DFT results

At the r²SCAN+rVV10 level, BaCdOTe in P63mc shows an electrons per atom (filled shells, Te 5s) of 1.9, a band centre from the valence band top (filled shells, Te 5s) of -10.52 eV, an electrons per atom (filled shells, Te 5p) of 5.2 and a band centre from the valence band top (filled shells, Te 5p) of -1.82 eV.